Simulation summary

Q: What does PET-OMAD-S (machine-learned potential) give for Ge₃Si₃N₈ (C2, no. 5) (sheared by +4.5% between the [010] and [001] axes)?
A: The E_strained − E_unstrained is 11.40 meV atom⁻¹ and the shear stress τ is 7.696 GPa.

Task: estimate the MACE-MPA-0 (machine-learned potential) result for Cd₄S₃Se (Pmm2, no. 25) (+1.6% biaxial strain in (001), no Poisson relaxation).
Answer: E_strained − E_unstrained 4.189 meV atom⁻¹ and half-trace of the in-plane stress tensor (compression negative) 1.487 GPa

Q: What does PET-MAD-S 1.6 (machine-learned potential) give for NbTaO₅ (Pm, no. 6) (+2% biaxial strain in (001), no Poisson relaxation)?
A: The E_strained − E_unstrained is 16.48 meV atom⁻¹ and the half-trace of the in-plane stress tensor (compression negative) is 9.271 GPa.

Task: estimate the DFT-PBE result for cubic WO₃ (under biaxial strain of -0.75% in the (001) plane).
Answer: E_strained − E_unstrained 3.392 meV atom⁻¹ and half-trace of the in-plane stress tensor (compression negative) -5.059 GPa

Task: estimate the RPBE result for a 2D sheet of CdCaCl₄ (uniaxially strained in-plane by +3%, normal to a shortest lattice vector).
Answer: E_strained − E_unstrained 2.231 meV atom⁻¹ and in-plane uniaxial stress (+ tensile, − compressive) 0.598 N/m

Task: estimate the PET-OMat-S+D3(BJ) (machine-learned potential) result for a 2D sheet of ZnPbSe₂ (+3% in-plane biaxial strain).
Answer: E_strained − E_unstrained 14.03 meV atom⁻¹ and mean normal membrane stress (tension positive) 2.030 N/m

Task: estimate the DFT-PBE result for Sc4InN5 (I4/m) (-2.4% biaxial strain in the (100) plane, other dimensions held) (remark: doubtful).
Answer: E_strained − E_unstrained 21.75 meV atom⁻¹

Task: estimate the PET-OMAD-S (machine-learned potential) result for a 2D sheet of Mo₂WS₆ (+3.6% in-plane biaxial strain).
Answer: E_strained − E_unstrained 36.96 meV atom⁻¹ and mean normal membrane stress (tension positive) 5.393 N/m